First-principles data

- gas-phase reaction YCp2Me → YCp2 + Me: ωB97M-V//PBE0-D3(BJ) (remark: not checked against measurements) bond dissociation enthalpy (BDE) at 298 K 297.3 kJ mol⁻¹, Gibbs energy change on reaction at 298 K and 1 bar 255 kJ mol⁻¹, Gibbs energy change on reaction at 500 K and 1 bar 224 kJ mol⁻¹, Gibbs energy change on reaction at 700 K and 1 bar 194 kJ mol⁻¹
- gas-phase reaction Cu(nacnac)(C2Me2) → Cu(nacnac) + butyne, C2Me2: 2-butyne, butyne: 2-butyne, nacnac: N,N'-dimethyl-2,4-pentanediiminato: r2SCAN-D4//PBE0-D3(BJ) (remark: this method missed its lab check) bond dissociation enthalpy (BDE) at 298 K 150.0 kJ mol⁻¹
- gas-phase reaction HfCl3(OMe) → HfCl2(OMe) + Cl: r2SCAN-D4//PBE0-D3(BJ) (remark: not checked against measurements) bond dissociation enthalpy (BDE) at 298 K 510.1 kJ mol⁻¹
- gas-phase reaction Ti(NMe2)(OiPr)3 → Ti(NMe2)(OiPr)2 + OiPr: r2SCAN-D4//PBE0-D3(BJ) (remark: not checked against measurements) bond dissociation enthalpy (BDE) at 298 K 412.9 kJ mol⁻¹
- gas-phase reaction RhCp(CO)(NMe3) → RhCp(CO) + NMe3: r2SCAN-D4//PBE0-D3(BJ) (remark: not checked against measurements; the program warned about an electronic state; a ground state's spin is unsure) bond dissociation enthalpy (BDE) at 298 K 142.9 kJ mol⁻¹
- gas-phase reaction In(OiPr)3 → In(OiPr)2 + OiPr: ωB97M(2)//PBE0-D3(BJ) (remark: not checked against measurements) bond dissociation enthalpy (BDE) at 298 K 313.7 kJ mol⁻¹
- gas-phase reaction SnCl4(NMe3) → SnCl4 + NMe3: r2SCAN-D4//PBE0-D3(BJ) (remark: not checked against measurements) bond dissociation enthalpy (BDE) at 298 K 76.3 kJ mol⁻¹
- gas-phase reaction AlI → Al + I: ωB97M(2)//PBE0-D3(BJ) (remark: not checked against measurements) bond dissociation enthalpy (BDE) at 298 K 361.2 kJ mol⁻¹
- gas-phase reaction Ti(NMe2)3(hmds) → Ti(NMe2)3 + hmds, hmds: bis(trimethylsilyl)amido: ωB97M-V//PBE0-D3(BJ) (remark: not checked against measurements) bond dissociation enthalpy (BDE) at 298 K 403.3 kJ mol⁻¹, Gibbs energy change on reaction at 298 K and 1 bar 333 kJ mol⁻¹, Gibbs energy change on reaction at 500 K and 1 bar 285 kJ mol⁻¹, Gibbs energy change on reaction at 700 K and 1 bar 239 kJ mol⁻¹
- gas-phase reaction LaCp2(iBu) → LaCp2 + iBu: PBE0-D3(BJ) (remark: not checked against measurements) bond dissociation enthalpy (BDE) at 298 K 250.1 kJ mol⁻¹, entropy of reaction, ΔS_rxn (T = 298 K, P = 1 bar) 173 J/(mol K)
- the gas-phase reaction ZrCl3(acac) → ZrCl3 + acac, acac: acetylacetonato: r2SCAN-D4//PBE0-D3(BJ) (remark: not checked against measurements) bond dissociation enthalpy (BDE) at 298 K 493.9 kJ mol⁻¹
- gas-phase reaction HfCp2Cl2 → HfCp2Cl + Cl: PBE0-D3(BJ) (remark: not checked against measurements) bond dissociation enthalpy (BDE) at 298 K 444.1 kJ mol⁻¹, entropy of reaction, ΔS_rxn (T = 298 K, P = 1 bar) 139 J/(mol K)
- the gas-phase reaction SeBr2 → SeBr + Br: ωB97M(2)//PBE0-D3(BJ) bond dissociation enthalpy (BDE) at 298 K 195.0 kJ mol⁻¹
- gas-phase reaction SeH(SiMe3) → SeH + SiMe3: ωB97M(2)//PBE0-D3(BJ) bond dissociation enthalpy (BDE) at 298 K 351.3 kJ mol⁻¹
- gas-phase reaction ZrCl3(OMe) → ZrCl2(OMe) + Cl: CCSD(T)//PBE0-D3(BJ) (remark: not checked against measurements) bond dissociation enthalpy (BDE) at 298 K 479.5 kJ mol⁻¹
- the gas-phase reaction TeCl(NiPr2) → TeCl + NiPr2: CCSD(T)//PBE0-D3(BJ) (remark: not checked against measurements; spin-orbit coupling is treated only roughly) bond dissociation enthalpy (BDE) at 298 K 200.7 kJ mol⁻¹
- gas-phase reaction CoCp(cod) → Co(cod) + Cp, cod: 1,5-cyclooctadiene: ωB97M-V//PBE0-D3(BJ) (remark: not checked against measurements; unsure, as CCSD(T) disagrees; spin-contaminated) bond dissociation enthalpy (BDE) at 298 K 381.8 kJ mol⁻¹, Gibbs energy change on reaction at 298 K and 1 bar 319 kJ mol⁻¹, Gibbs energy change on reaction at 500 K and 1 bar 276 kJ mol⁻¹, Gibbs energy change on reaction at 700 K and 1 bar 232 kJ mol⁻¹
- gas-phase reaction Cr(CO)5(py) → Cr(CO)5 + pyridine, py: pyridine: ωB97M(2)//PBE0-D3(BJ) (remark: this method missed its lab check) bond dissociation enthalpy (BDE) at 298 K 157.3 kJ mol⁻¹
- gas-phase reaction SiH2Cl2 → SiHCl2 + H: ωB97M(2)//PBE0-D3(BJ) bond dissociation enthalpy (BDE) at 298 K 386.2 kJ mol⁻¹
- gas-phase reaction BH2(OiPr) → BH(OiPr) + H: ωB97M-V//PBE0-D3(BJ) (remark: not checked against measurements) bond dissociation enthalpy (BDE) at 298 K 438.7 kJ mol⁻¹, Gibbs energy change on reaction at 298 K and 1 bar 403 kJ mol⁻¹, Gibbs energy change on reaction at 500 K and 1 bar 378 kJ mol⁻¹, Gibbs energy change on reaction at 700 K and 1 bar 353 kJ mol⁻¹
- gas-phase reaction GaHMe2 → GaHMe + Me: PBE0-D3(BJ) (remark: not checked against measurements) bond dissociation enthalpy (BDE) at 298 K 307.8 kJ mol⁻¹, entropy of reaction, ΔS_rxn (T = 298 K, P = 1 bar) 154 J/(mol K)
- gas-phase reaction Cr(PF3)6 → Cr(PF3)5 + PF3: PBE0-D3(BJ) (remark: this method missed its lab check) bond dissociation enthalpy (BDE) at 298 K 202.4 kJ mol⁻¹, entropy of reaction, ΔS_rxn (T = 298 K, P = 1 bar) 230 J/(mol K)
- gas-phase reaction AuMe(PF3) → AuMe + PF3: ωB97M-V//PBE0-D3(BJ) (remark: this method missed its lab check) bond dissociation enthalpy (BDE) at 298 K 139.3 kJ mol⁻¹, Gibbs energy change on reaction at 298 K and 1 bar 94 kJ mol⁻¹, Gibbs energy change on reaction at 500 K and 1 bar 62 kJ mol⁻¹, Gibbs energy change on reaction at 700 K and 1 bar 30 kJ mol⁻¹
- gas-phase reaction BMe3(CO) → BMe3 + CO: r2SCAN-D4//PBE0-D3(BJ) (remark: this method missed its lab check) bond dissociation enthalpy (BDE) at 298 K 35.4 kJ mol⁻¹
- the gas-phase reaction Hf(CF3)(OMe)3 → Hf(CF3)(OMe)2 + OMe: ωB97M-V//PBE0-D3(BJ) (remark: not checked against measurements; a species has a lower, rearranged form) bond dissociation enthalpy (BDE) at 298 K 517.8 kJ mol⁻¹, Gibbs energy change on reaction at 298 K and 1 bar 460 kJ mol⁻¹, Gibbs energy change on reaction at 500 K and 1 bar 418 kJ mol⁻¹, Gibbs energy change on reaction at 700 K and 1 bar 376 kJ mol⁻¹
- gas-phase reaction In(OAc) → In + OAc: ωB97M(2)//PBE0-D3(BJ) (remark: not checked against measurements; spin-orbit coupling is treated only roughly) bond dissociation enthalpy (BDE) at 298 K 427.8 kJ mol⁻¹
- gas-phase reaction Al(NHMe)3 → Al(NHMe)2 + NHMe: ωB97M-V//PBE0-D3(BJ) (remark: not checked against measurements) bond dissociation enthalpy (BDE) at 298 K 421.0 kJ mol⁻¹, Gibbs energy change on reaction at 298 K and 1 bar 367 kJ mol⁻¹, Gibbs energy change on reaction at 500 K and 1 bar 329 kJ mol⁻¹, Gibbs energy change on reaction at 700 K and 1 bar 292 kJ mol⁻¹
- the gas-phase reaction Ti(NHtBu)(OMe)3 → Ti(OMe)3 + NHtBu: PBE0-D3(BJ) (remark: not checked against measurements) bond dissociation enthalpy (BDE) at 298 K 309.2 kJ mol⁻¹, entropy of reaction, ΔS_rxn (T = 298 K, P = 1 bar) 225 J/(mol K)
- gas-phase reaction Ir(CO)3(NO) → Ir(CO)3 + NO: CCSD(T)//PBE0-D3(BJ) (remark: not checked against measurements) bond dissociation enthalpy (BDE) at 298 K 183.8 kJ mol⁻¹
- gas-phase reaction TePh2 → TePh + Ph: PBE0-D3(BJ) (remark: not checked against measurements) bond dissociation enthalpy (BDE) at 298 K 260.3 kJ mol⁻¹, entropy of reaction, ΔS_rxn (T = 298 K, P = 1 bar) 173 J/(mol K)
- the gas-phase reaction Si(tBu)(OMe)3 → Si(OMe)3 + tBu: PBE0-D3(BJ) bond dissociation enthalpy (BDE) at 298 K 339.7 kJ mol⁻¹, entropy of reaction, ΔS_rxn (T = 298 K, P = 1 bar) 205 J/(mol K)
- gas-phase reaction WCl5(NCMe) → WCl5 + MeCN, NCMe: acetonitrile: PBE0-D3(BJ) (remark: this method missed its lab check; spin-orbit coupling is treated only roughly) bond dissociation enthalpy (BDE) at 298 K 77.1 kJ mol⁻¹, entropy of reaction, ΔS_rxn (T = 298 K, P = 1 bar) 132 J/(mol K)